Calculated properties

According to a mean-field microkinetic model on rev-vdW-DF2 (worse than guessing on published processes), thermal ALD of Ir on Ir(100) from Ir(acac)3, then Si2H6 (doses: 10 Pa for 2 s then 100 Pa for 10 s, with 5 s purges, acac: acetylacetonate) (remark: this model missed its lab check; the model has no sink for the precursor's carbon, so any that stays limits growth; saturation is unsure, as dense layers rebuild the surface; no growth of Ir, with solid Ir3Si5 favoured; that may be false, as this functional puts deposition too far uphill) has a net growth per cycle (GPC) of Ir at 300 °C of 0.00 atoms/nm² and a net growth per cycle (GPC) of Ir at 400 °C of 0.00 atoms/nm².